Calculated properties

crystal & symmetry & case & functional & remark & result \\
\hline
Nb$_4$MoSi$_3$ & No. 15 & - & hybrid DFT (HSE06) & - & density of states within about 0.4 eV of the Fermi energy 0.462 states/eV per atom \\
SrAuP & Cmc21 & (100) surface, 12.0 Å film & DFT (r2SCAN) & - & E$_{vac}$ − E$_{CBM}$ 3.48 eV \\
Pt$_2$NiAg & - & (11-20) film, ca. 8 Å thick, outermost silver exchanged for zinc & DFT (r2SCAN) & - & density of states within about 0.2 eV of the Fermi energy 0.704 states/eV per atom; spin polarisation of the electronic states near the Fermi level -48.50 %; maximum local spin moment 1.066 μB \\
Cd5ZnS6 & P31m & N substituting for S (site 1 of 3), 1 in 18 & hybrid DFT (HSE06) & - & theoretical largest E$_g$ near the Fermi energy 1.930 eV; theoretical energy separation between the highest filled and lowest empty states 0.000 eV \\
KHg$_2$AlS$_4$ & No. 23 & neutral Hg$_{\mathrm{Al}}$, 32-atom simulation cell, with respect to the elemental phases & mBEEF & doubtful: it includes the strain energy of another functional's geometry & defect formation energy 4.70 eV \\
InAlPAs & Cm & (010) surface, 6.1 Å film & DFT-PBEsol & - & E$_{vac}$ − E$_{CBM}$ 4.88 eV \\
Au$_3$Ag$_4$In$_5$ & No. 8 & - & vdW-DF2 & - & density of states within about 0.4 eV of the Fermi energy 0.285 states/eV per atom \\
WMo & No. 129 & neutral V$_{\mathrm{W}}$ (site 1 of 2), 32-atom supercell, W-rich conditions & DFT-PBEsol & doubtful & defect formation energy 3.27 eV \\
MAB phase Mo$_2$AlB$_2$ & No. 65 & - & SOGGA & - & theoretical bandgap energy 0.00 eV \\
1T-titanium diselenide & - & Co$_{\mathrm{Ti}}$, 1 out of 9 & r2SCAN+rVV10 & - & a 3.515 angstrom; lattice constant c 6.067 angstrom; average bond length at the dopant site (6 nearest neighbors) 2.441 angstrom; ΔV/V (per-atom volumes) -1.801 % \\
LaPtPdIn & - & (10-10) film, ca. 8 Å thick, outermost lanthanum exchanged for lutetium & DFT-PBEsol & - & electron work function 4.02 eV \\
LaInAl & No. 62 & neutral In$_{\mathrm{La}}$, 24-site supercell & HSEsol & - & density of states within about 0.4 eV of the Fermi energy 0.516 states/eV per atom \\
Ni$_8$Sb(101) slab & No. 139 & 12.9 Å thick film & vdW-DF-C09 & - & electron work function 4.56 eV \\
Ti$_2$GaC MAX phase(10$\bar{1}$0) slab & - & 10.5 Å thick film & DFT-PBEsol & - & theoretical bandgap energy 0.00 eV \\
In3GaPSb3 & Cm & (010) surface, 4.4 Å film & DFT-PBEsol & - & ionisation energy 4.94 eV \\
CsAgBiCl6 & C2 & - & r2SCAN+rVV10 & - & mean atomic volume 34.7 Å³ per atom \\
Ba4SbBr5 & C2/m & (110) surface, 14.2 Å film & HSE12 & - & theoretical bandgap energy 2.29 eV \\
L12 TiPd$_3$ & - & - & hybrid DFT (HSE06) & - & density of states within about 0.2 eV of the Fermi energy 0.239 states/eV per atom; average v$_F$ 4.613 10⁵ m/s \\
Mo$_3$VS$_6$Se$_2$ & No. 156 & neutral O$_{\mathrm{i}}$, 36-site supercell & vdW-DF2 & doubtful: the cells may differ in a second way, such as a distortion that only some of them made, so their differences needn't come from the stated change & density of states within about 0.4 eV of the Fermi energy 0.202 states/eV per atom; spin polarisation of the electronic states near the Fermi level -20.89 %; total spin magnetic moment of the cell 2.431 μB; maximum local spin moment 0.665 μB \\
lead diselenide (PbSe$_2$) & No. 140 & P$_{\mathrm{Se}}$, 1 out of 16 & hybrid DFT (HSE06) & - & theoretical energy separation between the highest filled and lowest empty states 0.000 eV \\
La$_2$RhAs$_2$(11$\bar{2}$0) slab & No. 194 & 4.2 Å thick film & EV93 & - & electron work function 3.14 eV \\
WInO$_4$(010) slab & No. 65 & 3.5 Å thick film & DFT (r2SCAN) & - & surface energy 0.86 J m-2 \\
Cd$_2$Hg$_3$STe$_4$ & No. 8 & neutral V$_{\mathrm{Hg}}$ (site 1 of 3), 30-site supercell & DFT (LDA) & - & theoretical energy separation between the highest filled and lowest empty states 0.000 eV \\
IrCo2Ni & - & (11-20) film, about 8 Å thick, with Pt for the outermost Co & DFT-PBEsol & - & density of states within about 0.2 eV of the Fermi energy 1.419 states/eV per atom; spin polarisation of the electronic states near the Fermi level -32.37 %; maximum local spin moment 1.797 μB \\
SnGe$_3$ & No. 148 & - & DFT-PBEsol & - & theoretical bandgap energy 0.00 eV \\
rubidium hexafluorobismuthate (RbBiF$_6$) & No. 148 & (11$\bar{2}$0) surface, 7.8 Å thick film & DFT-PBEsol & - & E$_{vac}$ − E$_{CBM}$ 6.50 eV \\
Ni6InSn & P-6m2 & Au substituting for Ni (site 2 of 2), 1 in 18 & hybrid DFT (HSE06) & - & density of states within about 0.4 eV of the Fermi energy 0.441 states/eV per atom \\
VBiO$_3$(100) slab & No. 62 & 11.2 Å thick film & hybrid DFT (HSE06) & doubtful: this k-mesh is coarse for a metal & E$_{vac}$ − E$_{CBM}$ 2.96 eV \\
Au$_{12}$Ge & No. 204 & Cu$_{\mathrm{Au}}$, doped with 4.17% copper & DFT-PBEsol & doubtful & density of states within about 0.4 eV of the Fermi energy 0.355 states/eV per atom \\
BaBi2O4 & C2/m & - & HSE06+D3(BJ) & - & theoretical lowest direct bandgap 3.768 eV \\
Zr$_4$SnC$_2$Sb & No. 187 & - & DFT-PBEsol & - & ΔH$_f$ -0.89 eV per atom \\
ZrSnS$_4$ & No. 12 & sheet, 1-layer-thick film & r2SCAN+rVV10 & - & E$_{vac}$ − E$_{CBM}$ 5.30 eV \\